Calculated properties

amorphous Al₂O₃ with 7.2×10¹⁴ OH/cm², reaction O-H* + Mo(MeCp)(CO)2(NO) → O-Mo(CO)2(NO)* + MeCpH (Mo(MeCp)(CO)2(NO) = dicarbonyl(methylcyclopentadienyl)(nitrosyl)molybdenum) at a full inhibitor layer of acetylacetone (enol) (bound by Hacac + OH* → C5H7O2* + H2O; 3.6 per nm²), 10 Pa gas pressure, 1.11 nm² cell
functional: transition-state theory on rev-vdW-DF2//r2SCAN+rVV10
remark: not checked against measurements; a surface atom is drawn up, over an unknown barrier; an unconfirmed saddle; one patch of a glass that a learned potential made; the slab has a lower form; with estimated vibrations
log10 of the rate constant of the reaction from the adsorbed state in s⁻¹ (250 °C): -14.6